With r2SCAN+rVV10, we obtain for Nd2 Sr1 Te4 (P2/m, #10) a bulk modulus K of 33 GPa.
With r2SCAN meta-GGA, we obtain for La1 Pb2 S1 Se4 Sn1 Tl1 (P63mc, #186) a calculated direct gap Eg^dir of 0.96 eV.
Calculations on ZrSnO4 (Cmmm) with r2SCAN meta-GGA yield an energy relative to the most stable decomposition products of 41 meV atom⁻¹.
With r2SCAN+rVV10, we obtain for the (011) surface of ZnN2O2F4 (P21/c) an ionization potential (IP) of 6.35 eV.